r2SCAN meta-GGA run on Ni3Cu4Zn2 in C2/m finished: colour CIELAB (L*) = 81, colour CIELAB (a*) = 2, colour CIELAB (b*) = 1, colour CIELAB (C*) = 2